monoclinic Ag1 Al1 Mn1 Te3 (space group Cm) was studied in PBEsol+U (remark: not the ground state), where its maximum atom-resolved spin moment equals 4.540 μB.

rhombohedral F6 Ni1 Sn1 (space group R-3) (ε_[0001] = -1%, uniaxial) was studied in vdW-DF-C09 (remark: doubtful: it relaxed to a cell whose proportions differ from the given one's by over 8%), where its maximum atom-resolved spin moment equals 1.661 μB, its E_strain equals 0.194 meV per atom and its applied uniaxial stress (σ > 0 for tension) equals -0.510 GPa.

Within rev-vdW-DF2, AgCuAsO4 (space group I-4) is found to have a maximum atom-resolved spin moment of 0.535 μB.

Within PBE0, Cu2NiSiO4 (space group P2/m) (+0.8% uniaxial strain along [001]) is found to have a maximum atom-resolved spin moment of 1.711 μB, an E_strain of 0.553 meV per atom and an applied uniaxial stress (σ > 0 for tension) of 2.232 GPa.